HSE06 gives Pt on Si's site in diamond cubic Si (Fd-3m) (charge +1, spin 1/2, about C3v symmetry, nucleus: Pt with 4 Si at 2.36 to 2.37 Å, part of the defect, 2.37 Å from the atom with the most spin) (remark: transition-metal guests' couplings missed their lab check; the orbital term is left out, and may be large) an axial component (A∥ − A_iso)/2 of the ¹⁹⁵Pt hyperfine tensor of 290 MHz.